DFT results

Within HISS, GeSi2C3 [#156] (cell parameters taken from TiSi2C3) is found to have a calculated minimum direct band gap of 4.611 eV.
Within HSEsol, AuGaS2 [#122] is found to have a calculated minimum direct band gap of 1.012 eV and a harmonic average of the effective mass of holes over crystal directions of 0.332 m₀.
Within HSE12s, SnPtS2Te2 [#10] (ε_[100] = -3.6%, uniaxial) is found to have a calculated minimum direct band gap of 0.409 eV.
HgMg3S2Te2 [#156] was studied in HSEsol, where its calculated minimum direct band gap equals 1.282 eV and its harmonic average of the effective mass of holes over crystal directions equals 0.285 m₀.
Within HSE06, Rb2NaAuO [#123] is found to have a calculated minimum direct band gap of 1.762 eV.
Within SCAN, CsMgP [#129] is found to have a calculated minimum direct band gap of 1.688 eV.
Within DD-r2SCANH, NaY2AgSe4 [#10] (at 2 gigapascals) is found to have a calculated minimum direct band gap of 3.174 eV.
Within HSE06, GaAlB2N4 [Pm] is found to have a calculated minimum direct band gap of 5.488 eV.